Simulation summary

V5In (Cmmm) / DFT-r2SCAN (remark: metallic, and in good metals electrons carry most of the heat) / electronic thermal conductivity by Wiedemann Franz at 300 K: 13 W/(m K) / bulk over shear modulus: 1.69 / longitudinal sound speed: 5.88 km/s / transverse sound speed: 3.38 km/s / mean sound speed: 3.76 km/s / Debye temperature: 454 K / minimum lattice thermal conductivity: 1.2 W/(m K)
La2RuAu3Al4 (P-4m2) / DFT-r2SCAN / width of hyperbolic range: 0.00 eV / mean interband ε2 from 800 to 2500 nm: 39
Sc4Ru3Sn (R-3m) / DFT-r2SCAN / formation energy: -0.64 eV/atom
Ac3Ni2GaO9 (P-3m1) / r2SCAN+U / formation energy: -2.66 eV/atom
Y5Bi4Sb (Immm) / r2SCAN+rVV10 / elastic constant (C11): 109 GPa / elastic constant (C12): 17.8 GPa / elastic constant (C13): 57.2 GPa / elastic constant (C22): 150 GPa / elastic constant (C23): 17.8 GPa / elastic constant (C33): 109 GPa
Ca2LaZn (I4/mmm) / DFT-r2SCAN / nearest neighbours (La–Zn): 3.14 Å / nearest neighbours (Ca–Zn): 3.23 Å / nearest neighbours (Ca–Ca): 3.77 Å
Ba4SbAsO (I4mm) / r2SCAN+rVV10 / electrons per atom (filled shells, As 4s): 1.8 / band centre from the valence band top (filled shells, As 4s): -8.93 eV / electrons per atom (filled shells, As 4p): 4.8 / band centre from the valence band top (filled shells, As 4p): -0.94 eV / electrons per atom (filled shells, O 2p): 5.3 / band centre from the valence band top (filled shells, O 2p): -2.92 eV
Tm3Al2 (P42/mnm) / DFT-r2SCAN / nearest neighbours (Al–Al): 2.72 Å / nearest neighbours (Tm–Al): 3.01 Å